Calculated properties

Q: What does MACE-MPA-0 (machine-learned potential) give for MgPtPdSn (space group Pmmm)?
A: The Voigt–Reuss–Hill shear modulus is 26.53 GPa, the VRH Young's modulus is 73.51 GPa, the isotropic Poisson ratio (VRH) is 0.385, the longitudinal sound speed in the polycrystalline material is 3.635 km s⁻¹, the v_t (polycrystal) is 1.570 km s⁻¹ and the θ_D^el is 204.8 K.

Q: What does PET-OMAD-S (machine-learned potential) give for intermetallic Cu2Ga3 (space group P-3m1)?
A: The Voigt–Reuss–Hill shear modulus is 10.74 GPa, the VRH Young's modulus is 30.89 GPa, the elastic constant C11 is 103.6 GPa, the elastic constant C12 is 78.81 GPa, the elastic constant C13 is 62.61 GPa and the elastic constant C33 is 139.9 GPa.

Q: What does SOGGA give for intermetallic TiTaMoAl (space group F-43m)?
A: The Voigt–Reuss–Hill shear modulus is 57.18 GPa, the VRH Young's modulus is 155.6 GPa, the elastic constant C11 is 227.9 GPa, the elastic constant C12 is 165.3 GPa, the elastic constant C44 is 85.52 GPa and the isotropic Poisson ratio (VRH) is 0.361.

Q: What does PET-OMat-S (machine-learned potential) give for BeCd3Te3S (space group Cm)?
A: The Voigt–Reuss–Hill shear modulus is 18.55 GPa, the VRH Young's modulus is 48.66 GPa, the isotropic Poisson ratio (VRH) is 0.312, the longitudinal sound speed in the polycrystalline material is 3.566 km s⁻¹, the v_t (polycrystal) is 1.865 km s⁻¹ and the θ_D^el is 200.8 K.